Sc$_{3}$Co$_{2}$PdAg$_{3}$Zn$_{3}$ (Imm2) / r2SCAN meta-GGA / density of electronic states g(E) within roughly 0.4 eV on either side of the Fermi level: 0.487 states/eV per atom / spin polarization around the Fermi energy: 2.71 % / maximum phonon frequency at Γ (simulation cell): 244.6 cm⁻¹ / largest local magnetic moment (spin contribution): 1.669 Bohr magnetons / energy of mixing ΔE$_{mix}$ (reference states: ScPdAgZn and ScCoAgZn, both in space group F-43m): 0.454 meV/atom
tetragonal LiRb2N (P-4m2, no. 115) / r2SCAN meta-GGA / density of electronic states g(E) within roughly 0.4 eV on either side of the Fermi level: 0.590 states/eV per atom
ZrTa$_{2}$Rh$_{9}$ (P-3m1), uniaxial [11-20] strain of +2% / vdW-DF3-opt2 / density of electronic states g(E) within roughly 0.4 eV on either side of the Fermi level: 0.718 states/eV per atom
TiTa3Si2 (Fmm2) / DFT (PBEsol) / density of electronic states g(E) within roughly 0.4 eV on either side of the Fermi level: 0.614 states/eV per atom / maximum phonon frequency at Γ (simulation cell): 449.5 cm⁻¹